DFT results

crystal; space group; system; method; defect formation enthalpy ΔHf [eV]
Ag₆BaP₂; P4/mmm; neutral silver vacancy defect (14-fold site), 36-atom cell, μi = μi(pure element); r2SCAN; 0.9